Formula & Symmetry & Functional & Result \\
\hline
Gd$_{2}$HgO$_{4}$ & C2/m & HSE06 & phonon mean free path at 50% cumulative lattice thermal conductivity at 300 K (BTE, HSE06) 51.5 nm; fraction of the scattering of heat-carrying phonons arising from four-phonon (4ph) processes in an HSE06 Boltzmann transport calculation at 300 K 6.8 % \\
InAs$_{4}$Te$_{7}$ & P$\bar{3}$m1 & r2SCAN+rVV10 & formation energy per atom -0.04 eV per atom \\
BiMoO$_{4}$ & P2$_{1}$/c & r²SCAN & bulk modulus 78 GPa \\
anti-Ruddlesden-Popper Sr4P2O & I4/mmm & r2SCAN+rVV10 & V/N 26.1 A^3/atom \\
BiCuP2S6 & R-3 & HSE06, on the structure from r2SCAN+rVV10 & ion-clamped dielectric constant from the HSE06 hybrid functional 6.65 \\
ordered Hf$_{0.5}$Ti$_{0.5}$N & P4/mmm & r²SCAN & unscreened plasma frequency ω$_{p}$ from the r²SCAN functional 7.89 eV; electrical resistivity of a square nanowire 8 nm wide at 300 K (r2SCAN) 24.9 μΩ cm; Ziman resistivity ρ$_{e}$-ph at T = 77 K (r²SCAN) 3.03 μΩ cm; r2SCAN Drude scattering time τ at 300 K 3.4 fs; temperature coefficient of resistivity (TCR) due to electron-phonon scattering at 300 K, calculated with r2SCAN 0.392 % per K; resistivity ratio of the least conductive to the most conductive direction at the r2SCAN level 1.24 \\
Ca2Ni5Cu12 & R-3m & r²SCAN & magnetic moment 0.05 μB/atom \\
ordered Mg$_{0.5}$Cd$_{0.5}$O & R$\bar{3}$m & HSE06 with independent particles, at long wavelengths & static-limit birefringence Δn(0) at the HSE06 independent-particle level 0.069; n(0) (HSE06, IPA) 1.94 \\